SrLaZn2Ga2 [P-3m1] / DFT (LDA) / atomic volume 22 A^3/atom
Y2NiSi [Amm2] / DFT (r2SCAN) / atomic volume 21 A^3/atom
Sr2Mg2PdPtSi4 [C222], biaxially strained by +1.5% in the (100) plane / r2SCAN+SOC / atomic volume 20 A^3/atom
BeHg3Te4 [I-42m] / PET-OMat-S (machine-learned potential) / atomic volume 33 A^3/atom